We ran RPBE//rev-vdW-DF2 on Al(CH3)3 adsorbed on Mo(111) (remark: the same calculation in rev-vdW-DF2 missed its lab check on binding energies; some starts fell apart, so it may be short-lived) and found that its adsorption free energy in the harmonic approximation at 200 °C and 10 Pa is -0.40 eV, its adsorption free energy in the harmonic approximation at 300 °C and 10 Pa is -0.09 eV and its adsorption free energy in the harmonic approximation at 400 °C and 10 Pa is 0.21 eV. When H2O surface species on a TaSi2(10-12) slab with silicon termination is calculated with rev-vdW-DF2 (remark: this method missed its lab check on binding energies), the adsorption free energy in the harmonic approximation at 200 °C and 10 Pa is 0.65 eV, the adsorption free energy in the harmonic approximation at 300 °C and 10 Pa is 0.86 eV and the adsorption free energy in the harmonic approximation at 400 °C and 10 Pa is 1.07 eV. We ran optB88-vdW//rev-vdW-DF2 on SiF2I2 surface species on a Mo5Si3(110) slab with silicon termination (remark: the same calculation in rev-vdW-DF2 missed its lab check on binding energies) and found that its adsorption free energy in the harmonic approximation at 200 °C and 10 Pa is 0.68 eV, its adsorption free energy in the harmonic approximation at 300 °C and 10 Pa is 0.94 eV and its adsorption free energy in the harmonic approximation at 400 °C and 10 Pa is 1.19 eV. When cyclic C(CH2)CHCHCHCH adsorbed on the Si-terminated HfSi(210) surface (lattice parameters b < c < a) is calculated with rev-vdW-DF2 (remark: this method missed its lab check on binding energies), the adsorption free energy in the harmonic approximation at 200 °C and 10 Pa is -1.05 eV, the adsorption free energy in the harmonic approximation at 300 °C and 10 Pa is -0.76 eV and the adsorption free energy in the harmonic approximation at 400 °C and 10 Pa is -0.47 eV. We ran rev-vdW-DF2 on chd adsorbed on Si-terminated TiSi(210) (axes b < c < a) (chd: 1,3-cyclohexadiene) (remark: this method missed its lab check on binding energies) and found that its adsorption free energy in the harmonic approximation at 200 °C and 10 Pa is 0.14 eV, its adsorption free energy in the harmonic approximation at 300 °C and 10 Pa is 0.42 eV and its adsorption free energy in the harmonic approximation at 400 °C and 10 Pa is 0.70 eV. We ran RPBE//rev-vdW-DF2 on Al(C2H5)2F surface species on an Al3Ta(110) slab with aluminum termination (remark: the same calculation in rev-vdW-DF2 missed its lab check on binding energies) and found that its adsorption free energy in the harmonic approximation at 200 °C and 10 Pa is 0.77 eV, its adsorption free energy in the harmonic approximation at 300 °C and 10 Pa is 1.07 eV and its adsorption free energy in the harmonic approximation at 400 °C and 10 Pa is 1.36 eV. We ran optB88-vdW//rev-vdW-DF2 on BCl3 on the (111) surface of copper (remark: the same calculation in rev-vdW-DF2 missed its lab check on binding energies) and found that its adsorption free energy in the harmonic approximation at 200 °C and 10 Pa is 0.78 eV, its adsorption free energy in the harmonic approximation at 300 °C and 10 Pa is 1.01 eV and its adsorption free energy in the harmonic approximation at 400 °C and 10 Pa is 1.24 eV. We ran optB88-vdW//rev-vdW-DF2 on Al(C2H5)I2 adsorbed on θ-CuAl2(001) with Al termination (remark: the same calculation in rev-vdW-DF2 missed its lab check on binding energies) and found that its adsorption free energy in the harmonic approximation at 200 °C and 10 Pa is -0.71 eV, its adsorption free energy in the harmonic approximation at 300 °C and 10 Pa is -0.43 eV and its adsorption free energy in the harmonic approximation at 400 °C and 10 Pa is -0.16 eV. When CH3CHNCH3 adsorbed on Ru/Si-terminated CsCl-type RuSi(110) is calculated with optB88-vdW//rev-vdW-DF2 (remark: the same calculation in rev-vdW-DF2 missed its lab check on binding energies), the adsorption free energy in the harmonic approximation at 200 °C and 10 Pa is 0.16 eV, the adsorption free energy in the harmonic approximation at 300 °C and 10 Pa is 0.40 eV and the adsorption free energy in the harmonic approximation at 400 °C and 10 Pa is 0.65 eV. When Ru(acac)2(CO)2 adsorbed on Ru(0001) (acac: acetylacetonate) is calculated with optB88-vdW//rev-vdW-DF2 (remark: the same calculation in rev-vdW-DF2 missed its lab check on binding energies), the adsorption free energy in the harmonic approximation at 200 °C and 10 Pa is -1.16 eV, the adsorption free energy in the harmonic approximation at 300 °C and 10 Pa is -0.80 eV and the adsorption free energy in the harmonic approximation at 400 °C and 10 Pa is -0.45 eV. When AlH3 on the (110) surface of tungsten is calculated with rev-vdW-DF2 (remark: this method missed its lab check on binding energies), the adsorption free energy in the harmonic approximation at 200 °C and 10 Pa is -2.29 eV, the adsorption free energy in the harmonic approximation at 300 °C and 10 Pa is -2.06 eV and the adsorption free energy in the harmonic approximation at 400 °C and 10 Pa is -1.82 eV. We ran rev-vdW-DF2 on cyclo[CH2CH2CH2CHCH] adsorbed on Si-terminated ZrSi2(021) (axes c < a < b) (remark: this method missed its lab check on binding energies) and found that its adsorption free energy in the harmonic approximation at 200 °C and 10 Pa is 0.05 eV, its adsorption free energy in the harmonic approximation at 300 °C and 10 Pa is 0.33 eV and its adsorption free energy in the harmonic approximation at 400 °C and 10 Pa is 0.61 eV. We ran RPBE//rev-vdW-DF2 on CoCp(CO)2 adsorbed on Al/Co-terminated CoAl(110) (remark: the same calculation in rev-vdW-DF2 missed its lab check on binding energies; the program warned about an electronic state) and found that its adsorption free energy in the harmonic approximation at 200 °C and 10 Pa is 0.17 eV, its adsorption free energy in the harmonic approximation at 300 °C and 10 Pa is 0.46 eV and its adsorption free energy in the harmonic approximation at 400 °C and 10 Pa is 0.75 eV. When SiCl3N(CH3)2 on tetragonal WSi2(112) with Si termination is calculated with rev-vdW-DF2 (remark: this method missed its lab check on binding energies), the adsorption free energy in the harmonic approximation at 200 °C and 10 Pa is 0.49 eV, the adsorption free energy in the harmonic approximation at 300 °C and 10 Pa is 0.78 eV and the adsorption free energy in the harmonic approximation at 400 °C and 10 Pa is 1.07 eV. When adsorbed cyclo[CH(CH2CH3)CH2CH2CH2CH2] on the Si-terminated IrSi(011) surface (axes b < a < c) is calculated with optB88-vdW//rev-vdW-DF2 (remark: the same calculation in rev-vdW-DF2 missed its lab check on binding energies), the adsorption free energy in the harmonic approximation at 200 °C and 10 Pa is 0.45 eV, the adsorption free energy in the harmonic approximation at 300 °C and 10 Pa is 0.70 eV and the adsorption free energy in the harmonic approximation at 400 °C and 10 Pa is 0.96 eV. When AlBr3 adsorbed on Al-terminated γ-TiAl(110) is calculated with r2SCAN+rVV10//rev-vdW-DF2 (remark: the same calculation in rev-vdW-DF2 missed its lab check on binding energies; the slab's lower magnetic state isn't used), the adsorption free energy in the harmonic approximation at 200 °C and 10 Pa is -0.93 eV, the adsorption free energy in the harmonic approximation at 300 °C and 10 Pa is -0.68 eV and the adsorption free energy in the harmonic approximation at 400 °C and 10 Pa is -0.42 eV. When CFCOH on the (211) surface of rhodium is calculated with RPBE//rev-vdW-DF2 (remark: the same calculation in rev-vdW-DF2 missed its lab check on binding energies), the adsorption free energy in the harmonic approximation at 200 °C and 10 Pa is -2.15 eV, the adsorption free energy in the harmonic approximation at 300 °C and 10 Pa is -1.85 eV and the adsorption free energy in the harmonic approximation at 400 °C and 10 Pa is -1.56 eV. When CoH(PF3)4 on the mixed cobalt/silicon-terminated CoSi (100) surface is calculated with optB88-vdW//rev-vdW-DF2 (remark: the same calculation in rev-vdW-DF2 missed its lab check on binding energies), the adsorption free energy in the harmonic approximation at 200 °C and 10 Pa is 0.39 eV, the adsorption free energy in the harmonic approximation at 300 °C and 10 Pa is 0.66 eV and the adsorption free energy in the harmonic approximation at 400 °C and 10 Pa is 0.94 eV. When CH3F on the (0001) surface of cobalt is calculated with optB88-vdW//rev-vdW-DF2 (remark: the same calculation in rev-vdW-DF2 missed its lab check on binding energies), the adsorption free energy in the harmonic approximation at 200 °C and 10 Pa is 0.72 eV, the adsorption free energy in the harmonic approximation at 300 °C and 10 Pa is 0.91 eV and the adsorption free energy in the harmonic approximation at 400 °C and 10 Pa is 1.10 eV. We ran RPBE//rev-vdW-DF2 on AlH2(N(CH3)2) adsorbate on the Al/Ni-terminated (110) surface of NiAl (remark: the same calculation in rev-vdW-DF2 missed its lab check on binding energies) and found that its adsorption free energy in the harmonic approximation at 200 °C and 10 Pa is 0.01 eV, its adsorption free energy in the harmonic approximation at 300 °C and 10 Pa is 0.29 eV and its adsorption free energy in the harmonic approximation at 400 °C and 10 Pa is 0.57 eV. We ran rev-vdW-DF2 on AlI adsorbed on Al/Rh-terminated RhAl(110) (remark: this method missed its lab check on binding energies) and found that its adsorption free energy in the harmonic approximation at 200 °C and 10 Pa is -1.86 eV, its adsorption free energy in the harmonic approximation at 300 °C and 10 Pa is -1.61 eV and its adsorption free energy in the harmonic approximation at 400 °C and 10 Pa is -1.36 eV. We ran optB88-vdW//rev-vdW-DF2 on SiF3I(ads) on TiSi2(021) (C49 structure, Si termination, a < c < b) (remark: the same calculation in rev-vdW-DF2 missed its lab check on binding energies) and found that its adsorption free energy in the harmonic approximation at 200 °C and 10 Pa is 0.83 eV, its adsorption free energy in the harmonic approximation at 300 °C and 10 Pa is 1.07 eV and its adsorption free energy in the harmonic approximation at 400 °C and 10 Pa is 1.31 eV. When CH3CH2CH3 surface species on a CoSi2(111) slab with silicon termination is calculated with rev-vdW-DF2 (remark: this method missed its lab check on binding energies), the adsorption free energy in the harmonic approximation at 200 °C and 10 Pa is 0.79 eV, the adsorption free energy in the harmonic approximation at 300 °C and 10 Pa is 1.00 eV and the adsorption free energy in the harmonic approximation at 400 °C and 10 Pa is 1.21 eV. We ran RPBE//rev-vdW-DF2 on MoO2Br on tetragonal MoSi2(112) with Si termination (remark: the same calculation in rev-vdW-DF2 missed its lab check on binding energies; the surface itself rearranges) and found that its adsorption free energy in the harmonic approximation at 200 °C and 10 Pa is -2.10 eV, its adsorption free energy in the harmonic approximation at 300 °C and 10 Pa is -1.80 eV and its adsorption free energy in the harmonic approximation at 400 °C and 10 Pa is -1.50 eV. We ran RPBE//rev-vdW-DF2 on CH2NH surface species on a NbSi2(10-12) slab with silicon termination (remark: the same calculation in rev-vdW-DF2 missed its lab check on binding energies) and found that its adsorption free energy in the harmonic approximation at 200 °C and 10 Pa is 0.24 eV, its adsorption free energy in the harmonic approximation at 300 °C and 10 Pa is 0.51 eV and its adsorption free energy in the harmonic approximation at 400 °C and 10 Pa is 0.78 eV. We ran RPBE//rev-vdW-DF2 on SiCl2 on the (111) surface of nickel (remark: the same calculation in rev-vdW-DF2 missed its lab check on binding energies) and found that its adsorption free energy in the harmonic approximation at 200 °C and 10 Pa is -0.73 eV, its adsorption free energy in the harmonic approximation at 300 °C and 10 Pa is -0.48 eV and its adsorption free energy in the harmonic approximation at 400 °C and 10 Pa is -0.23 eV. When CH3CH(CH3)NCCH2 surface species on a NiSi2(111) slab with silicon termination is calculated with r2SCAN+rVV10//rev-vdW-DF2 (remark: the same calculation in rev-vdW-DF2 missed its lab check on binding energies), the adsorption free energy in the harmonic approximation at 200 °C and 10 Pa is -0.97 eV, the adsorption free energy in the harmonic approximation at 300 °C and 10 Pa is -0.66 eV and the adsorption free energy in the harmonic approximation at 400 °C and 10 Pa is -0.35 eV. We ran optB88-vdW//rev-vdW-DF2 on CH3CCH adsorbed on Al-terminated RuAl(100) (remark: the same calculation in rev-vdW-DF2 missed its lab check on binding energies; the program warned about an electronic state) and found that its adsorption free energy in the harmonic approximation at 200 °C and 10 Pa is -0.50 eV, its adsorption free energy in the harmonic approximation at 300 °C and 10 Pa is -0.24 eV and its adsorption free energy in the harmonic approximation at 400 °C and 10 Pa is 0.01 eV. We ran optB88-vdW//rev-vdW-DF2 on SiH3I adsorbed on Ni-terminated δ-Ni2Si(100) (axes b < a < c) (remark: the same calculation in rev-vdW-DF2 missed its lab check on binding energies) and found that its adsorption free energy in the harmonic approximation at 200 °C and 10 Pa is -0.88 eV, its adsorption free energy in the harmonic approximation at 300 °C and 10 Pa is -0.62 eV and its adsorption free energy in the harmonic approximation at 400 °C and 10 Pa is -0.36 eV. We ran rev-vdW-DF2 on cyclo[CH2CH2CH2CHCH] adsorbed on Sc/Si-terminated ScSi(010) (axes c < a < b) (remark: this method missed its lab check on binding energies; the program warned about an electronic state) and found that its adsorption free energy in the harmonic approximation at 200 °C and 10 Pa is 0.38 eV, its adsorption free energy in the harmonic approximation at 300 °C and 10 Pa is 0.64 eV and its adsorption free energy in the harmonic approximation at 400 °C and 10 Pa is 0.91 eV. When CH3OH on the mixed aluminum/scandium-terminated Al3Sc (111) surface is calculated with r2SCAN+rVV10//rev-vdW-DF2 (remark: the same calculation in rev-vdW-DF2 missed its lab check on binding energies), the adsorption free energy in the harmonic approximation at 200 °C and 10 Pa is 0.16 eV, the adsorption free energy in the harmonic approximation at 300 °C and 10 Pa is 0.39 eV and the adsorption free energy in the harmonic approximation at 400 °C and 10 Pa is 0.61 eV. When SiI3OC(CH3)(CHC(CH3)(O)) adsorbate on the Ni/Si-terminated (111) surface of NiSi is calculated with r2SCAN+rVV10//rev-vdW-DF2 (remark: the same calculation in rev-vdW-DF2 missed its lab check on binding energies; a lower, chelated state may have been missed), the adsorption free energy in the harmonic approximation at 200 °C and 10 Pa is -1.13 eV, the adsorption free energy in the harmonic approximation at 300 °C and 10 Pa is -0.81 eV and the adsorption free energy in the harmonic approximation at 400 °C and 10 Pa is -0.48 eV.